SrTiV2O8 [P-3m1, #164], under biaxial strain of +3.6% in the (11-20) plane / DFT (PBEsol) / average electron effective mass: 1.03 m_0
Mo2Co3Si4 [Imm2], +3.6% biaxial strain in the (001) plane / DFT (PBEsol) / average volume per atom: 14.0 Å³ per atom